First-principles data

When a C atom (in C6H18N3Sn; bonded to 3 H and N; C-N 1.47 Å; one of 5 alike) of the adsorbed product of the step Sn(NMe2)4 → Sn(NMe2)3* + NMe2* on pristine (-111) facet of m-HfO2 (coverage 0.76 per nm²) is calculated with r2SCAN ΔSCF on r2SCAN+rVV10 geometries (remark: not checked against measurements; the product may have lower forms), the shift in C 1s binding energy from that of C bonded to 3 H and N in tetrakis(dimethylamido)tin(IV) vapour is 0.20 eV, the initial-state C 1s CLS (ref.: C bonded to 3 H and N in gas-phase Sn(NMe2)4) is 1.35 eV and the ΔBE_FS(C 1s) vs. C bonded to 3 H and N in gas-phase Sn(N(CH3)2)4 is -1.15 eV.

We ran PBEsol ΔSCF on r2SCAN+rVV10 geometries on a C atom (in C3H9Si; bonded to 3 H and Si; one of 3 alike) of the adsorbed product of the step O-H* + SiMe3(NMe2) → O-SiMe3* + HNMe2 on dried non-crystalline SiO2 with strained, surface-exposed Si and free OH at an areal density of 1.4 nm⁻² (coverage 0.69 per nm²) (remark: not checked against measurements; one small patch, and a learned potential made the glass; the surface is metastable, as it has a lower form; the product may have lower forms) and found that its C 1s core-level shift (CLS) from the C site with 3 H and one Si as nearest neighbors in an isolated DMATMS molecule is -0.10 eV.

When a C atom (in C5H5; bonded to H and 2 C; C-C 1.41 to 1.45 Å; one of 2 alike) of the adsorbed product of the step MgCp2 → Mg(C5H5)* + C5H5* on clean Ge(100)-p(2×2) with buckled dimers (coverage 0.78 per nm²) is calculated with r2SCAN ΔSCF on r2SCAN+rVV10 geometries (remark: not checked against measurements; the product may have lower forms), the shift in carbon 1s binding energy from that of carbon bonded to H, 2 C and Mg in gaseous bis(cyclopentadienyl)magnesium is -0.61 eV, the initial-state effect on the C 1s BE shift relative to the C atom bonded to H, 2 C and Mg in MgCp2 vapor is 1.53 eV and the core-hole screening (final-state) term of the C 1s shift relative to C bonded to H, 2 C and Mg in gaseous bis(cyclopentadienyl)magnesium is -2.14 eV.

When a C atom (in a molecule with no bond to the surface; bonded to H, 2 C and Ru; one of 5 alike) of intact adsorbed (2,4-dimethylpentadienyl)(ethylcyclopentadienyl)ruthenium on hydroxylated α-Al2O3(0001) surface with 15.3 bridging OH groups per nm² (coverage 0.73 per nm²) is calculated with r2SCAN ΔSCF on r2SCAN+rVV10 geometries (remark: not checked against measurements), the core-level C 1s binding-energy shift (relative to C bonded to H, 2 C and Ru in gaseous Ru(EtCp)(dmpd), a mean over 5 such atoms) is -0.86 eV, the initial-state part of the C 1s shift (relative to C bonded to H, 2 C and Ru in gaseous Ru(EtCp)(dmpd), a mean over 5 such atoms) is -0.24 eV and the final-state (screening) part of the C 1s shift (relative to C bonded to H, 2 C and Ru in gaseous Ru(EtCp)(dmpd), a mean over 5 such atoms) is -0.62 eV.

We ran r2SCAN ΔSCF on HSE06 geometries on a C atom (bonded to 4 Si at 1.86 to 2.00 Å; 2.8 Å from the defect's centre; 1.3 Å into the 4H-SiC from the interface at the Si face (0001) of 4H-SiC) at interstitial H (charge -1; 1.5 Å into the amorphous SiO2 from the interface at the Si face (0001) of 4H-SiC) in a stack of SiO2/4H-SiC structure (polar faces) after nitridation (remark: atoms' shifts narrowly missed their lab check; one small model of the interface; includes a wider rearrangement of the stack; atoms move off their sites) and found that its ΔE_B(C 1s) relative to the mean E_B inside the 4H-SiC without the defect is -0.80 eV.